Calculated properties

## monoclinic Ga<sub>2</sub>O<sub>3</sub>, Fe<sub>i</sub> center, q = +3, spin state 2S = 5
HSE results
remark: rough, as a distortion around the defect is nearly unstable
on-site IFC of Fe (softest axis): 17.1 eV/Å²
intermediate principal value of the onsite force-constant tensor Φ<sub>ii</sub> of the iron atom: 20.4 eV/Å²
on-site force constant of Fe along the stiffest direction: 25.2 eV/Å²